Simulation summary

Compound, Case, Functional, Remark, Result
"Mg:HfO2 in the antipolar Pbca phase, 3.12 cation% Mg, with compensating V_O on 1.56% of O sites", "epitaxially strained to the (001) plane of the polar phase at 0% biaxial strain, in its own lowest-energy orientation, single Hf31MgO63 SQS", r2SCAN+rVV10, -, average QTAIM atomic charge of Mg 1.77 e; average QTAIM atomic charge of Hf 2.73 e; average QTAIM atomic charge of O -1.37 e
an O vacancy near the interface of monoclinic HfO2(001) on amorphous SiO2, "1.7 Å into the monoclinic HfO2 from interface 2, at a site bonded to 3 Hf", HSE06, one site in one model; this method missed its lab check, "E(0/-2) − EV, with EV of amorphous SiO2 6.17 eV; CTL (0/-2) depth below the a-SiO2 CBM 1.30 eV"
O vacancy near the amorphous SiO2/amorphous InGaZnO4 interface, "3.3 Å into the amorphous InGaZnO4 from interface 1, total charge +1, reaction: H in the O vacancy → the vacancy + H on a nearby anion", r2SCAN + harmonic transition-state theory, one path at one site in one model; only H's modes are counted; no tunnelling; not checked against measurements, kH/kD for the reverse reaction at 125 °C 4.9; kH/kD for the reverse reaction at 400 °C 2.5
"adsorbed COF2 on alpha-cristobalite SiO2(101), 4.9 single SiOH/nm²", "molecular adsorption, coverage 0.61 nm⁻²", rev-vdW-DF2//r2SCAN+rVV10, "the same calculation in r2SCAN+rVV10 missed its lab check; at best metastable, as a reacted form is lower in r2SCAN+rVV10", "adsorption energy, defined as E(adsorbate/surface) − E(surface) − E(free adsorbate) -0.36 eV"